At the PBEsol ΔSCF on r²SCAN+rVV10 geometries level, a surface Y atom (bonded to 5 O, and to O of the adsorbate; 1.5 Å below the adsorbate-free surface's top heavy atom; one of 2 alike) beside reacted acetic acid (split into C2H3O2 (on Y) and H (on O)) on hydroxylated (111) surface of bixbyite-type Y₂O₃ with a bridging OH coverage of 3.1 nm⁻² (adsorbed at a surface density of 0.52 × 10¹⁴ per cm²) (remark: its lab check passed, but had no case like this; other products may be lower; less sure for a transition metal in a compound) shows an Y 3d5/2 binding energy shift relative to the substrate peak of 0.52 eV.